DFT results

Q: What does PBEsol give for CV2 (#164)?
A: The density of states within about 0.2 eV of the Fermi level is 0.535 states/eV per atom and the mean Fermi velocity is 2.156 10⁵ m/s.

Task: estimate the r²SCAN result for AuMn3Ta2 (#194).
Answer: density of states within about 0.4 eV of the Fermi level 0.838 states/eV per atom, shear modulus (Hill average) 103.0 GPa, Young's modulus (Hill average) 272.8 GPa, elastic constant C11 417.9 GPa, elastic constant C12 175.2 GPa and elastic constant C13 190.3 GPa

Task: estimate the r²SCAN result for Cd2ZnWO6 (P21/c) (+3% shear strain between [001] and [010]).
Answer: theoretical smallest direct gap 2.813 eV

Q: What does r²SCAN-L give for CeAg2N2 (#164) (-2.4% biaxial strain in the (0001) plane)?
A: The density of states within about 0.2 eV of the Fermi level is 0.291 states/eV per atom, the energy relative to the unstrained cell is 10.42 meV/atom and the mean in-plane stress, positive in tension is -4.329 GPa.